Calculated properties

Formula  Space group  Method  Remark  Alloy formation enthalpy from the P2/m parent compounds Ca$_{2}$ZnCdP$_{2}$ and Ca$_{2}$ZnCdAs$_{2}$ [meV/atom]
monoclinic Ca$_{4}$Zn$_{2}$Cd$_{2}$As$_{3}$P  Pm  r2SCAN0  doubtful: it includes the strain energy of another functional's geometry  3.961
monoclinic Ca$_{2}$ZnCdAsP  Pm  r2SCAN0  doubtful: it includes the strain energy of another functional's geometry  3.015